rev-vdW-DF2 predicts that the reaction Ru(C2H5)Cp(CO)2* → RuCp(CO)2* + C2H5* on Ru(10-15) precovered with 4.1 C2H5 per nm² (1.69 nm² cell) has a breaking Ru-C bond distance at the TS of 2.78 Å, a magnitude of the TS imaginary frequency with the slab atoms held fixed of 118 cm⁻¹, a net adsorbate charge at the transition state from Bader analysis of -1.13 e and a ZPE(TS) − ZPE(reactant state) of -0.06 eV.